Computed values

| Crystal | Case | Method | Remark | Zinc-67 quadrupolar coupling C_Q [MHz] |
|---|---|---|---|---|
| a-InGaZnO4 at a low density of 5.24 g/cm³ | Zn atom (bonded to 4 O; 3.08 Å from the defect) at an O vacancy holding one H (charge +1; as H on metal; the missing O was bonded to 2 Ga and 1 Zn; nearest metals Ga at 1.8 Å, Ga at 1.9 Å, Zn at 2.6 Å, Zn at 3.0 Å and Zn at 3.2 Å) | LAK on r2SCAN geometries | such values missed their lab check; a learned potential made the glass | 28.1 |